DFT results

formula; symmetry; case; functional; remark; result; measured
SiO2 (silica); Cc, #9; -; DFT-r2SCAN; -; "distance from silicon to the closest atom in its first coordination shell 1.603 angstrom; first-shell Si bond distance (max.) 1.614 angstrom"; -
HfSiO4; P4/nbm; -; optB86b-vdW; -; theoretical energy gap 3.99 eV; HfSiO4 (amorphous): band gap 6.0 eV
InAlB2P4; Pmm2, #25; at a pressure of 7.5 GPa; DFT-r2SCAN; without LO-TO splitting; highest-frequency Γ mode without LO–TO splitting 695 cm^-1; -
TiNbNi2Zn2; P-3m1, #164; -; DFT-HSE06; -; D(E) averaged from about 0.2 eV below to about 0.2 eV above E_F 0.359 states/eV per atom; -
ScZrRuCo; P4mm, #99; -; DFT-r2SCAN; -; "cell parameter a 3.205 angstrom; unit-cell edge length c 6.308 angstrom; theoretical density 7.593 g/cm³; mean nearest-neighbour distance 2.745 angstrom; distance from cobalt to the closest atom in its first coordination shell 2.723 angstrom; first-shell Co bond distance (max.) 3.215 angstrom"; -
Tl2VF6; Fm-3m, #225; uniaxial [111] strain of -0.8%; PBEsol+SOC; -; "largest on-site spin moment 0.962 μ_B; maximum absolute site-resolved orbital moment m_orb 0.067 μ_B"; -
NbV2; Fd-3m, #227; -; DFT-r2SCAN; -; mean atomic volume 15.1 A^3/atom; -
Y2HfInN; P4/mmm, #123; -; DFT-PBEsol; -; incompressibility 109 GPa; -
AuNi3; Pm-3m, #221; -; MS-PBEl; -; magnetic moment per atom 0.52 μB/atom; Ni0.75Au0.25 (alloy, Fm-3m): saturation moment per atom 0.32 μB (quenched solid solution, from saturation magnetisation extrapolated to 0 K)
Si2CGe; Pmn21, #31; uniaxial [010] strain of -1.2%; BEEF-vdW; -; mean atomic volume 15.1 A^3/atom; -
Ni3Sn; P63/mmc; +2.4% uniaxial strain along [1-100], other dimensions held; DFT-HSE06; without LO-TO splitting; highest-frequency Γ mode without LO–TO splitting 255 cm^-1; -
Al2AsSb; Pmm2, #25; -; LAK; doubtful: it includes the strain energy of another functional's geometry; formation enthalpy -0.37 eV atom⁻¹; -